Computed values

According to PET-MAD-S 1.6 (machine-learned potential), 2H-SiC (P63mc, hexagonal) (under biaxial strain of +1.5% in the (0001) plane) has an energy relative to the unstrained cell of 7.836 meV/atom and a mean in-plane stress, positive in tension of 7.881 GPa.
At the PET-OMat-S (machine-learned potential) level, antifluorite Na2Te (uniaxially strained by -3% along [001], zero transverse strain) shows an energy relative to the unstrained cell of 2.969 meV/atom and a uniaxial stress, positive in tension of -0.996 GPa.
At the MACE-MPA-0 (machine-learned potential) level, rock-salt TiN (Fm-3m) (+3.6% uniaxial strain along [001]) shows an energy relative to the unstrained cell of 17.08 meV/atom and a uniaxial stress, positive in tension of 14.90 GPa.
According to GGA-PBEsol, hexagonal Be (P63/mmc, hexagonal) (uniaxially strained by +2.4% along [0001], zero transverse strain) (remark: doubtful) has an energy relative to the unstrained cell of 5.410 meV/atom.
According to PET-MAD-S 1.6 (machine-learned potential), zinc-blende AlP (F-43m) (-1.2% biaxial strain in the (001) plane) has an energy relative to the unstrained cell of 2.365 meV/atom and a mean in-plane stress, positive in tension of -1.571 GPa.
According to SevenNet-l3i5 (machine-learned potential), BN (F-43m) (+2% biaxial strain in the (001) plane) has an energy relative to the unstrained cell of 10.23 meV/atom and a mean in-plane stress, positive in tension of 13.57 GPa.
According to Tersoff (force field), orthorhombic SiGe (Pmma, orthorhombic) (-1.5% (001) biaxial strain, out-of-plane dimension fixed) has an energy relative to the unstrained cell of 6.205 meV/atom and a mean in-plane stress, positive in tension of -3.214 GPa.
According to LAK, alpha-Mg3Sb2 (under biaxial strain of +1.5% in the (0001) plane) has an energy relative to the unstrained cell of 3.886 meV/atom and a mean in-plane stress, positive in tension of 1.515 GPa.